Computed values

amorphous SiO2 with 4.1 Si-CH3 per nm², etch step (*O)3Si(CH3) + HF(g) + NH3(g) → (*O)2SiF(CH3) + *OH + NH3(g) (HF breaking the Si-O back bond, with NH3 as the proton's relay), at the Si that starts bonded to O at 1.62, O at 1.64, O at 1.67 and C at 1.85 Å, whose 1.62 Å bond breaks, 1.45 nm² cell; HSE06-D3(BJ)//r²SCAN+rVV10 with a ωB97M-V cluster correction (remark: not checked against measurements; may include the release of crowding strain; one patch of a glass that a learned potential made; one site of one small amorphous model); net energy change from isolated reactants to isolated products -0.11 eV; reaction energy from separated reactants to adsorbed products -0.59 eV
InGaZnO4 (amorphous, OH-terminated, rearranged) with Cl substituted for OH at an areal density of 3.4 nm⁻², 1.16 nm² supercell; HSE06//r²SCAN+rVV10 (remark: a rebuilt layer, which a real surface needn't reach; one patch of a glass that a learned potential made); change in vacuum level on surface modification, aligned to the potential in the slab interior 0.76 eV